Calculated properties

formula	system	functional	remark	ΔBE(Zr 3d5/2) vs. the substrate peak [eV]
hydroxylated m-ZrO2(-111) at a bridging OH coverage of 4.5 nm⁻²	surface Zr atom (bonded to 6 O, and to P of the adsorbate; 1.6 Å below the adsorbate-free surface's top heavy atom) beside intact adsorbed PH3, surface concentration Γ = 0.75 nm⁻²	HSE06 ΔSCF on r2SCAN+rVV10 geometries	its lab check passed, but had no case like this; less sure for a transition metal in a compound	-0.29